Task: estimate the rev-vdW-DF2 result for the saddle point for Si migration into the Al-terminated (110) surface of Al3Ta (1.4 Si atoms/nm², between its most stable site on the surface and that 2.15 to 5 Å deep) (remark: the saddle leads to a state with a displaced host atom).
Answer: largest displacement of a host atom 1.03 Å and strain energy of the host lattice 4.02 eV

Q: What does LDA give for P21/c HfO2 (coherent with the (111) plane of the polar phase at +3% biaxial strain, in its own most stable orientation) (remark: not checked against measurements)?
A: The shortest edge of the pseudocubic cell is 4.908 Å, the middle edge of the pseudocubic cell is 5.072 Å and the longest edge of the pseudocubic cell is 5.284 Å.

Q: What does harmonic transition-state theory on optB88-vdW//rev-vdW-DF2 give for the reaction HCOOH* → HCOO* + H* on Rh(111) precovered with 4.0 C per nm² (1.01 nm² cell) (remark: the same calculation in rev-vdW-DF2 missed its lab check on clean surfaces' barriers)?
A: The log10 of the forward rate constant in s⁻¹ (200 °C) is 7.3, the log10 of the forward rate constant in s⁻¹ (300 °C) is 8.2, the log10 of the forward rate constant in s⁻¹ (400 °C) is 8.9 and the log10 of the backward rate constant in s⁻¹ (300 °C, per site at unit coverages) is 6.3.

Task: estimate the r2SCAN-D4//ωB97X-D3(BJ) result for the gas-phase dissociative ionization e⁻ + AlMe3(NMe3) → AlMe3 + NMe3⁺ + 2 e⁻ (remark: not checked against measurements).
Answer: thermochemical threshold energy at 0 K 8.63 eV

Task: estimate the r2SCAN result for germanium occupying the carbon site at a single Shockley fault with (4,2) stacking on the (0001) plane of SiC (space group P63mc) (6H, Zhdanov sequence towards the Si face, q = 0).
Answer: Bader charge of Ge (on the site nearest the fault plane) -2.20 e, distance from Ge to its nearest atom (on the site nearest the fault plane) 2.165 Å, Bader charge of Ge (far from the fault) -2.18 e, distance from Ge to its nearest atom (far from the fault) 2.162 Å and relaxation volume (far from the fault) 16.8 Å³

Task: estimate the r2SCAN+rVV10 + SOC result for Ta on W's site beside O on Se's site in free-standing monolayer 2H-WSe2 (remark: a carrier spreads over the cell; such values missed their lab check).
Answer: transition level above valence band (0/-1) 0.36 eV, transition level below conduction band (0/-1) 1.05 eV and transition level relative to the vacuum level (0/-1) -4.73 eV

Task: estimate the r2SCAN result for an In atom (bonded to 6 O; to 5 O without the defect; 2.89 Å from the defect) at an O vacancy (charge +2; the missing O was bonded to 3 In; nearest metals In at 2.2 Å, In at 2.9 Å, In at 3.0 Å, Zn at 3.1 Å and Ga at 3.6 Å) in amorphous indium gallium zinc oxide with an atomic ratio of In:Ga:Zn = 2:1:2 (remark: not checked against measurements; a learned potential made the glass; without the cell's charged background, about 0.2 eV higher per unit of positive charge; with the core hole its sign may differ).
Answer: initial-state In 1s binding-energy shift (relative to its element's mean in the defect-free film) 0.37 eV and initial-state In 1s binding-energy shift (relative to the same atom without the defect) 0.57 eV

Task: estimate the PBEsol + defect scattering theory result for a titanium vacancy defect (VTi) in TiSi (space group Pnma) (remark: not checked against measurements; only the initial slope, as a whole at.% may add far less).
Answer: residual resistivity in the dilute limit (averaged over directions) 105 μΩ cm per at.%

Task: estimate the ωB97M-V//ωB97X-D3(BJ) result for the gas-phase dissociation CFBrI2⁻ → CFBrI⁻ + I (remark: not checked against measurements).
Answer: dissociation energy at 0 K 1.14 eV

Q: What does ωB97M-V/SMD//B3LYP-D4 give for the second transition state in the aqueous cleavage of the Ga-O bond of Ga(OH)2(H2O)-OZn(OH)(H2O)2 (a cluster model of an oxide of In, Ga, Zn or Sn, such as IGZO or ITO) by HF with H3O⁺ (3 further explicit waters, etchant at 1 mol/L, its parts already together, a path on which the metal first binds the new group; at this point: Ga-O breaks and H transfer)?
A: The Ga-O Wiberg bond order (bond to the leaving group) is 0.17, the intrinsic atomic orbital charge on the central Ga is 1.42 e and the intrinsic atomic orbital charge on the leaving O is -0.99 e.

Task: estimate the DD-PBE0 on HSE06 geometries result for a titanium–oxygen divacancy (VTi–VO) in tetragonal SrTiO3 (charge -1, spin 1/2, on the O site with 4 Sr and 2 Ti at a mean 2.49 Å, about C1 symmetry, nucleus: Sr with 11 O at 2.49 to 2.92 Å, 2.49 Å from the atom with the most spin) (remark: this charge is never the stable one; some of the distortion may be the host's own; the isotropic part lacks core polarization).
Answer: isotropic ⁸⁷Sr hyperfine coupling a 3.12 MHz and axial ⁸⁷Sr hyperfine coupling b (A∥ = a + 2b) -0.27 MHz

Q: What does TASK on r2SCAN+rVV10 geometries give for 2H-MoSe2 (P63/mmc) with As on 6.25% of the Se sites (2.0×10²¹ cm⁻³) (bulk layered crystal, periodic array of neutral dopants, at the undoped r2SCAN+rVV10 lattice, no spin-orbit coupling) (remark: the same calculation in HSE06 missed its lab check)?
A: The calculated change in the band gap on doping (between the host-like band edges) is -0.238 eV.